r2SCAN+rVV10 run on clean Cu(111) surface after uptake of 4.6 H atoms/nm², 0.66 nm² cell (remark: from a provisional projection) finished: ICOHP_avg,before of retained Cu–Cu back bonds for surface Cu that ends up bonded to 1 added H = -0.86 eV, mean ICOHP per intact Cu–Cu back bond in the modified surface, surface Cu carrying 1 added H = -0.80 eV